alpha-lithium nitride, +1% equibiaxial strain in (0001)
functional: PBEsol
calculated direct gap E_g,dir: 1.273 eV

RbSbF6 in R-3, -1.2% biaxial strain in the (10-10) plane
functional: PBE0@PBE
calculated direct gap E_g,dir: 8.302 eV